Simulation summary

the reaction HCl* + O* → OH* + Cl* on Ni/Si-terminated NiSi(111) precovered with 10.4 O per nm², 1.16 nm² cell | rev-vdW-DF2 (remark: the layer has a lower arrangement that the search missed; the surface itself rearranges; the layer rearranges into a higher form than its reference, and a lower one may exist; the search may have missed a lower arrangement of the layer; may include a further rebuilding of the surface) | transition-state Cl–H bond length for the bond being broken 1.44 Å | length of the forming H-O bond in the transition state 1.44 Å | magnitude of the imaginary frequency at the transition state in the rigid-slab approximation 138 cm-1 | transition-state net Bader charge of the adsorbate -1.54 e